{"compound": "K2LaAcTe4", "space_group": "P2/m", "method": "r2SCAN+rVV10", "EFG Vzz (La) [×10²¹ V/m²]": 1.65, "lanthanum electric field gradient (EFG) asymmetry parameter": 0.24, "La quadrupolar coupling magnitude [MHz]": 8.24, "maximum lanthanum nuclear quadrupole resonance (NQR) frequency [MHz]": 1.76, "EFG Vzz (Ac) [×10²¹ V/m²]": 4.84, "actinium electric field gradient (EFG) asymmetry parameter": 0.34}
{"compound": "C13H14ClN5", "space_group": "P-1, No. 2", "method": "r2SCAN+rVV10", "number of 2p electrons per carbon atom in filled states": 2.7, "mean energy of the filled carbon 2p states measured from the valence band edge [eV]": -5.77, "number of 1s electrons per hydrogen atom in filled states": 0.7, "mean energy of the filled hydrogen 1s states measured from the valence band edge [eV]": -6.17, "number of 2p electrons per nitrogen atom in filled states": 3.3, "mean energy of the filled nitrogen 2p states measured from the valence band edge [eV]": -4.48}
{"compound": "Ag5Au6Bi", "space_group": "Immm", "method": "r2SCAN", "minimum Ag–Au interatomic distance [Å]": 2.84, "shortest Ag–Ag distance [Å]": 2.89, "minimum Ag–Bi interatomic distance [Å]": 3.03}
{"compound": "CsCaSbI6", "space_group": "P312", "method": "r2SCAN+rVV10", "Ca quadrupolar coupling magnitude [MHz]": 0.017, "maximum calcium nuclear quadrupole resonance (NQR) frequency [MHz]": 0.004, "EFG Vzz (Sb) [×10²¹ V/m²]": -0.66, "antimony electric field gradient (EFG) asymmetry parameter": 0.00, "Sb quadrupolar coupling magnitude [MHz]": 8.61, "maximum antimony nuclear quadrupole resonance (NQR) frequency [MHz]": 2.58}